compound  space group  case  method  remark  result
SrZrSi$_2$  Amm2  +1% biaxial strain parallel to (001)  GGA-PBEsol  -  total density of states (TDOS) at E$_F$ 0.536 states/eV per atom; average electron speed at the Fermi level 3.855 10⁵ m/s; E$_{strain}$ 2.139 meV atom⁻¹; average in-plane stress (tensile positive) 1.546 GPa
RuSi2  Fm-3m  on the lattice of NiSi2  DFT-LDA  without LO-TO splitting  highest-frequency Γ mode without LO–TO splitting 375 1/cm